{"compound": "Co3Ir3W2", "space_group": "Amm2", "method": "WC", "electronic density of states near the Fermi level (within about 0.2 eV) [states/eV per atom]": 0.732, "spin polarization P close to the Fermi level [%]": 2.19, "maximum spin magnetic moment on a single atom [μ_B]": 0.402}
{"compound": "F7Mn2O2Rb3", "space_group": "C2/c", "method": "r2SCAN", "maximum spin magnetic moment on a single atom [μ_B]": 2.580}
{"compound": "Al6NbW2", "space_group": "C222", "method": "rSCAN", "electronic density of states near the Fermi level (within about 0.2 eV) [states/eV per atom]": 0.719}
{"compound": "MnMoN2", "space_group": "P-6m2", "system": "at 6 GPa", "method": "PBEsol", "cell parameter a [Å]": 2.799, "lattice parameter c [Å]": 10.45, "crystallographic density D_x [g/cc]": 8.380, "average nearest-neighbor distance ⟨d_NN⟩ [Å]": 2.055, "shortest N–X distance (X in the first shell) [Å]": 2.025, "d_max from N to its first coordination shell [Å]": 2.124}
{"compound": "VNbO4", "space_group": "P-4m2", "method": "PET-OMat-S (machine-learned potential)", "remark": "without LO-TO splitting", "top zone-centre optical mode [1/cm]": 652}
{"compound": "KLiSe", "space_group": "P4/nmm", "system": "+0.8% uniaxial strain along [100]", "method": "PET-OMat-S (machine-learned potential)", "strain energy [meV/atom]": 0.190, "σ (uniaxial, tension positive) [GPa]": 0.313}
{"compound": "Cs2Se", "space_group": "P63/mmc", "system": "at 0.5 GPa", "method": "GW (G₀W₀@PBEsol)", "theoretical energy band gap [eV]": 3.29}
{"compound": "calcite CaCO3", "space_group": "R-3c", "system": "at 2 GPa", "method": "PBE0@PBE", "theoretical lowest direct band-gap energy E_dir [eV]": 8.171}